First-principles data

Q: What does GGA-PBEsol give for the point defect Pt_Pd in PdAgZn2 intermetallic in #225 (1 out of 8)?
A: The density of states within about 0.4 eV of the Fermi energy is 0.308 states/eV per atom.

Task: estimate the rMS-RPBEl result for a neutral Pt-on-Pd antisite (site 3 of 4) in Nb2PtPd9 in P4/mmm (24-atom cell).
Answer: density of states within about 0.4 eV of the Fermi energy 0.493 states/eV per atom

Q: What does r²SCAN+SOC give for Nb substituting for Hf in Ba3ScHf2O9 in P-3m1 (1 in 4)?
A: The density of states within about 0.4 eV of the Fermi energy is 0.481 states/eV per atom.

Q: What does mBEEF give for TaNb6C2N5 in #187?
A: The density of states within about 0.4 eV of the Fermi energy is 0.369 states/eV per atom.

Q: What does r²SCAN give for the point defect Au_Cu in Sr3Ni4Cu4 intermetallic in #121 (1 out of 12)?
A: The density of states within about 0.4 eV of the Fermi energy is 0.764 states/eV per atom.

Q: What does TASK give for the point defect Fe_Nb in niobium(II) sulfide in #187 (dopant: Fe, 12.5%)?
A: The density of states within about 0.4 eV of the Fermi energy is 0.505 states/eV per atom, the degree of spin polarisation around EF is -9.42 %, the net spin magnetization integrated over the cell is 2.868 Bohr magnetons and the maximum local spin moment is 2.925 Bohr magnetons.

Q: What does rVV10 give for the point defect V_S[0] (site 3 of 5) in ordered TiMoS2.5Te1.5 in #156 (36-atom host supercell)?
A: The density of states within about 0.4 eV of the Fermi energy is 0.400 states/eV per atom.

Q: What does r²SCAN give for the point defect V_Ag[0] (site 2 of 2) in Ag4GeSb3Te8 in #166 (32-atom host supercell)?
A: The density of states within about 0.4 eV of the Fermi energy is 0.326 states/eV per atom.

Task: estimate the MS0 result for Au substituting for Ir in MoCr4Ir in F-43m (1 in 4).
Answer: density of states within about 0.4 eV of the Fermi energy 0.854 states/eV per atom

Q: What does r²SCAN+rVV10 give for manganese ditelluride in #164?
A: The density of states within about 0.4 eV of the Fermi energy is 0.377 states/eV per atom, the degree of spin polarisation around EF is 63.23 % and the maximum local spin moment is 3.765 Bohr magnetons.
As measured, MnTe2 (pyrite, Pa-3) has an ordered moment of 5 μB (for Mn).

Q: What does OFR2 give for the point defect He_i[0] in MnFe6Ga intermetallic in #187 (24-atom host supercell) (remark: doubtful)?
A: The density of states within about 0.4 eV of the Fermi energy is 0.869 states/eV per atom, the degree of spin polarisation around EF is 6.48 %, the net spin magnetization integrated over the cell is 21.47 Bohr magnetons and the maximum local spin moment is 3.079 Bohr magnetons.

Q: What does r²SCAN give for a neutral La vacancy in LaNiGeN in P4/nmm (32-atom cell)?
A: The density of states within about 0.4 eV of the Fermi energy is 0.413 states/eV per atom.